TaRh3 (P63/mmc), (0001) surface, 11.0 Å film
functional: HSE06
calculated band-gap energy: 0.00 eV

Mg2PtH4 (Fmmm, no. 69)
functional: HSE06
calculated band-gap energy: 0.00 eV

monoclinic GeO2 (P21/c)
functional: HSE06
calculated band-gap energy: 4.14 eV
observed: GeO2 (rutile, P42/mnm): optical gap = 5.35 eV (direct-allowed transition)

Y5Sc3As4P4 (C2/m)
functional: mBJ
calculated band-gap energy: 0.00 eV

Ba3Au (R-3m, no. 166)
functional: HSE06
calculated band-gap energy: 0.00 eV

Pt4Au, (101) film, about 10 Å thick ({531} on the underlying cubic axes), with Pd for the outermost Pt
functional: PBEsol
calculated band-gap energy: 0.00 eV

Ti2MoSb (P4/mmm, no. 123), (110) face, 4.8 Å film
functional: r2SCAN
calculated band-gap energy: 0.00 eV

Sn2Ge3C (Imm2, no. 44), (100) face, 3.9 Å film
functional: HISS
calculated band-gap energy: 1.18 eV

BaZn2InSn, (100)-cut slab, about 9 Å thick (on the ordered crystal's own axes), with Ga for the outermost In
functional: PBEsol
calculated band-gap energy: 0.00 eV

CuAsTe3 (Cmc21, no. 36), (100) face, 8.5 Å film
functional: HISS
calculated band-gap energy: 0.98 eV

GaO (Imm2, no. 44), (110) face, 11.5 Å film
functional: HSE06
calculated band-gap energy: 0.00 eV

Sr2AuIn3 (Cm, no. 8), (010) face, 9.7 Å film
functional: mTASK
calculated band-gap energy: 0.00 eV